DFT results

Crystal & Symmetry & System & Theory & Remark & ΔE_sub [eV] \\
\hline
Ba4 Ni1 O8 Sb1 & No. 10 & Sr replacing Ba (site 2 of 2), 1-in-8 replacement & r²SCAN & - & -0.11 \\
Ga1 Ge1 Mn1 & No. 129 & Al replacing Ge, 1-in-8 replacement & PET-OMat-S (machine-learned potential) & - & -0.17 \\
Ac2 Al1 O6 V1 & No. 225 & Cd replacing Al, 1-in-4 replacement & r²SCAN & doubtful & 6.13 \\
Ca1 Sc2 Se4 Y1 & No. 10 & Zr replacing Ca, 1-in-4 replacement & HSE & - & 1.88 \\
CuHg2BSe4 & I-4 & Zn substituting for Cu, 1 in 5 & PBEsol+D3 & doubtful: it includes the strain energy of another functional's geometry & -0.12 \\
ScVO4 & Cmcm & Ti substituting for V, 1 in 6 & HSE & - & 1.72 \\
Al2PAs & R3 & Ge substituting for P (site 1 of 2), 1 in 8 & PBEsol+D3(BJ) & doubtful: it includes the strain energy of another functional's geometry & 1.52 \\
Hf1 S4 Sn1 & No. 74 & Al replacing Hf, 1-in-4 replacement & r²SCAN & - & 3.19 \\
O3 Si1 Sr1 & No. 2 & K replacing Sr (site 3 of 3), 1-in-6 replacement & GGA-PBEsol & - & 4.75 \\
Pb4 Se3 Te1 & No. 123 & P replacing Te, 1-in-4 replacement & optB88-vdW & doubtful: it includes the strain energy of another functional's geometry & 1.34 \\
Ge7 S2 Te5 & No. 8 & Se replacing Te (site 3 of 5), 1-in-15 replacement & GGA-PBEsol & - & -0.25 \\
2H delafossite AgAlO₂ & - & B replacing Al, 1-in-8 replacement & HSE & - & 4.10 \\